Calculated properties

crystal; symmetry; theory; unit-cell parameter a [Å]; cell length b [Å]; lattice parameter c [Å]; crystallographic density Dx [g/cm^3]; mean nearest-neighbor separation [Å]; avg. distance from Cu to its 14 NNs [Å]
NbMo4CuAl2; Pm; r2SCAN meta-GGA; 4.892; 4.919; 5.072; 8.084; 2.523; 2.882